rhombohedral Zn4PbTe5 [#166] / PET-OMat-S (machine-learned potential) (remark: without LO-TO splitting) / highest phonon wavenumber at q = 0 (without LO–TO splitting): 131 1/cm
tetragonal Sr4Au3Sb [#139] / HSE06 / elastic constant C33: 67.09 GPa / elastic constant C44: 17.96 GPa / Hill-averaged Poisson ratio: 0.281 / polycrystalline P-wave velocity: 2.942 km s⁻¹ / polycrystalline transverse sound velocity: 1.625 km s⁻¹ / Debye characteristic temperature from elastic data: 174.1 K
pyrochlore In2Ge2O7, +0.75% biaxial strain in the (111) plane / HSE06 / calculated minimum direct band gap: 3.130 eV / energy relative to the unstrained structure: 0.971 meV per atom / average in-plane stress (σ_xx + σ_yy)/2 (tensile > 0): 2.203 GPa; vs observed: unstrained In2Ge2O7 (C2/m): band gap 4.43 eV
monoclinic Cd3HfSe2Br6 [#14] / HSE06 / calculated bandgap energy: 3.32 eV
hexagonal Eu4PdCuZn2 [#187] / BEEF-vdW / atomic volume: 30.1 Å3/atom
RbNCO [R3m] / vdW-DF2 (remark: without LO-TO splitting) / highest phonon wavenumber at q = 0 (without LO–TO splitting): 2151 1/cm
tetragonal Pb5MgSe3S3 [#123] / r2SCAN / min. optical phonon freq. at Γ (imag. as negative): -64.80 1/cm
tetragonal β-Bi2O3 / MVS / calculated minimum direct band gap: 2.322 eV; vs observed: band gap 2.58 eV (β, tetragonal)